Computed values

| compound | space group | system | theory | remark | result |
|---|---|---|---|---|---|
| Ti$_5$Al$_2$Sn intermetallic | I4/mmm | - | r²SCAN | - | volume 17.0 Å³/atom |
| Tb$_3$P$_2$S | Immm | - | r²SCAN+rVV10 | 4f levels left out | calculated E$_g$ 0.00 eV |
| SrZrGeO5 | C2/c | - | HSE | - | calculated E$_g$ 5.49 eV |
| La2TlN | Cmcm | (151) slab | r²SCAN | - | WF 2.62 eV |
| Ti3Ta2C4 | C2/m | - | r²SCAN | - | volume 11.6 Å³/atom |
| KBaBiWO$_6$ | F$\bar{4}$3m | - | HSE | - | calculated lowest direct bandgap 2.98 eV |
| alpha-HfW$_2$O$_8$ | - | - | HSE | - | calculated lowest direct bandgap 5.53 eV |
| LuTiSi | P4/nmm | - | r²SCAN | - | volume 19.5 Å³/atom |
| Ba$_2$SrSeO$_6$ | Fm$\bar{3}$m | - | r²SCAN | - | K$_0$ 117 GPa |
| terbium copper tungsten oxide TbCuW$_2$O$_8$ | P$\bar{1}$ | - | the study of doping limits (r²SCAN, against HSE06's band edges) | - | n-type doping limit below the conduction band minimum 1.61 eV |
| iridium sulfide IrS$_2$ | P$\bar{3}$m1 | (0001) surface plane | r²SCAN | - | γ$_{surf}$ 0.07 J/m^2 |
| pyrochlore Hg$_2$Ni$_2$OF$_6$ | - | element: Ni | r²SCAN+U+V | - | average linear-response Hubbard U (r2SCAN) 7.18 eV; mean extended Hubbard parameter V for metal–ligand pairs (r2SCAN, linear response) 1.39 eV |
| hafnium germanide Hf$_5$Ge$_4$ | Pnma | temperature: 1200 | PET-MAD, by classical dynamics | - | average linear CTE (300–1200 K, MD with a universal MLIP) 9.4 10⁻⁶/K |
| HfZrC2 | P4/mmm | (110) surface | r²SCAN | - | γ$_{surf}$ 1.78 J/m^2 |
| zinc aluminum tin nitride ZnAl$_2$SnN$_4$ | I$\bar{4}$2m | - | r²SCAN | - | magnetic moment 0.00 Bohr magnetons per atom |
| La$_2$SbH$_3$ | P$\bar{3}$m1 | - | HSE06 with spin-orbit coupling | - | ΔE$_g$ (smallest vertical gap minus band gap, HSE06 with SOC) 0.49 eV; HSE06 energy gap without minus with spin-orbit interaction 0.10 eV |
| Ra5Ga6O14 | Cmc21 | - | r²SCAN | - | high-frequency dielectric constant ε$_∞$ (r2SCAN) 3.49 |
| L12 Cu$_3$Ag(100) surface | - | - | r²SCAN | - | γ$_{surf}$ 1.42 J/m^2 |
| silver scandium hafnium nitride AgSc$_7$Hf$_{16}$N$_{16}$ | Fmmm | - | r²SCAN | - | crystal density 10.32 g cm⁻³; energy relative to competing phases 219 meV/atom; atomisation energy per atom 6.72 eV atom⁻¹; DOS(E$_F$) 0.44 per eV per atom |
| strontium zinc sulfide Sr$_7$Zn$_2$S$_8$ | R$\bar{3}$m | NM calculation | r²SCAN | - | formation energy from the elements -2.04 eV atom⁻¹ |
| Zr10C9 | C2/c | (42-3) surface, slab: large | learned potential, on a structure that it relaxed and DFT didn't | - | fluorine adsorption energy predicted by a machine-learning interatomic potential on a structure optimised by the potential rather than by DFT -2.574 eV |
| Cu2CdSiSe4 | I-42m | - | r²SCAN+rVV10 | - | formation energy from the elements -0.46 eV atom⁻¹ |
| HgCdTeSe | R3m | start: HSE06 | G0W0@HSE06 | - | smallest direct quasiparticle gap from G0W0 on top of HSE06 0.71 eV; E$_g$^dir − E$_g$ (HSE06+G0W0) 0.00 eV |
| Ca2CrWO6 | P21/c | - | r²SCAN+U | - | crystal density 6.01 g cm⁻³ |